Calculated properties

Within CCSD(T)//ωB97X-D3(BJ), the gas-phase dissociative electron attachment e⁻ + Mo(EtCp)H2 → MoH2 + EtCp⁻ (remark: not checked against measurements) is found to have a minimum energy thermochemically required for the reaction at 0 K of 1.89 eV.
Within r2SCAN, Na on Zn's site next to S on O's site in wurtzite ZnO (P63mc) (charge +3, C1 but nearly Cs symmetry, local vibrational mode: the 6th highest of 6 found about its light atoms, mostly of atoms other than the defect's S, in a phonon gap) (remark: its lab check passed, but had no case like this; further local modes may be missing) is found to have an isotopic shift of the harmonic frequency on replacing the defect's ³²S with ³⁴S of -0.9 cm^-1.
A Zn atom (bonded to 5 O; 3.93 Å from the defect) at an O vacancy (charge +2; the missing O was bonded to 3 In and 1 Zn; nearest metals In at 2.2 Å, In at 2.4 Å, In at 2.4 Å, Zn at 2.9 Å and Ga at 3.5 Å) in amorphous In-Ga-Zn oxide (In:Ga:Zn = 2:1:1) was studied in LAK on r²SCAN geometries (remark: such values missed their lab check; a learned potential made the glass; includes a lasting rearrangement of the glass), where its nuclear quadrupole coupling constant C_Q of ⁶⁷Zn equals -16.9 MHz.
Within r2SCAN, the interstitial-interstitial H–O complex in hexagonal ruthenium (Ru) (P6_3/mmc) (96 atoms in the defect-free supercell) (remark: not checked against measurements) is found to have a maximum binding energy among the configurations examined (attraction positive) of -0.004 eV.
Within rev-vdW-DF2//r²SCAN+rVV10, the reaction Hf* + 4 F* + 3 HCOOH(g) → HfF(HCOO)3(g) + 3 HF(g) at the added Hf atom (originally bonded to 6 F) on HfF4(100) with one added HfF4 unit (1.52 nm² cell) (remark: r2SCAN+rVV10 missed its lab check on which materials etch) is found to have a net reaction energy per atom removed of 2.01 eV.
C diffusion along the coincidence interface of Mo(110) with Ti-terminated TiN(111) (commensurate 14:13 interface supercell, rotated 0.8°, TiN strained 0.2%/-2.7%) was studied in r2SCAN (remark: this method missed its lab check; an idealized interface), where its segregation energy, E_seg, with respect to the most stable bulk site in Mo (negative for attraction) equals -2.32 eV.
MoO2Cl2 on the AlN(0001) surface with 3/4 ML OH and 1/4 ML H2O on the top Al atoms (molecularly adsorbed at 1.00 per nm²) was studied in ωB97M-V//r²SCAN+rVV10 (remark: not checked against measurements; the slab has an unscreened polarization field; the surface is metastable, as it has a lower form), where its electronic adsorption energy ΔE_ads, exothermic negative equals -0.78 eV.
The N-O pair (N_{O}–O_{N}) in sinoite (disilicon dinitride oxide) (charge -1, spin 1/2, about C1 symmetry, nucleus: Si with 1 O at 1.61 Å and 2 N at 1.75 Å, with the most spin) was studied in PBEsol on HSE06 geometries (remark: this charge is never the stable one; the isotropic part lacks core polarization), where its ²⁹Si isotropic hf coupling (Axx + Ayy + Azz)/3 equals -917 MHz and its anisotropic part b of the silicon-29 hyperfine interaction (where A∥ = a + 2b) equals -55.3 MHz.